With LDA, we obtain for an I_{S} center in a sheet of HfS₂ (substitution level 1/24) (remark: doubtful) a work function Φ of 5.35 eV.
Calculations on the (0 0 1) rock-salt ZrN surface (13.7 Å thick film) with PBEsol yield a work function Φ of 2.36 eV. In experiments on ZrN (Fm-3m), the work function is 3.9 eV.
With BLYP, we obtain for P substituting for S in a sheet of Nb2CS2 (25% P) (remark: doubtful) a work function Φ of 5.64 eV.
Calculations on the (100) surface of BaAl4 in I4/mmm (11.3 Å film) with WC yield a work function Φ of 3.12 eV.
With r2SCAN, we obtain for the (11-20) surface of AuCuSnBi in P3m1 (4.4 Å film) a work function Φ of 4.46 eV.
With RPBE, we obtain for the (0 1 0) TiGeSi surface in Fdd2 (10.8 Å thick film) a work function Φ of 3.60 eV.
Calculations on the (001) surface of β-tin Si in I41/amd (4.6 Å film) with r2SCAN yield a work function Φ of 3.80 eV. As measured, Si (Fd-3m) has a work function of 4.85 eV (single crystal, (001) face, 2x1 reconstructed clean surface).
Calculations on the (0 1 0) Pd₇Ga₃ surface in C2/m (4.1 Å thick film) with r2SCAN yield a work function Φ of 4.70 eV.
With PBE, we obtain for the (112̄0) Pb₃S₂Se surface in P3̄m1 (6.4 Å thick film) a work function Φ of 4.27 eV.
With PBE, we obtain for the (112̄0) AlBAs₂ surface in R3m (5.6 Å thick film) a work function Φ of 4.99 eV.
Calculations on the (1 1 0) IrNi₂Au surface in Pmmm (4.3 Å thick film) with PBE yield a work function Φ of 5.16 eV.
Calculations on a neutral Se vacancy (next to 1 Sn and 2 Zr) in a sheet of ZrTiSnSe6 (27-atom cell) with LDA yield a work function Φ of 5.49 eV.
Calculations on the (1 0 1) Zr₂Si surface in I4/mcm (10.3 Å thick film) with PBEsol yield a work function Φ of 3.40 eV.
With PBE, we obtain for the (0001) surface of NaMo3S3 in P63/m (11.1 Å film) a work function Φ of 4.48 eV.
Calculations on a sheet of SbTaSe4 in Cm (3 layers) with r2SCAN yield a work function Φ of 5.54 eV.
Calculations on the (100) surface of Pt2SnSi in Pmn21 (3.6 Å film) with r2SCAN yield a work function Φ of 4.40 eV.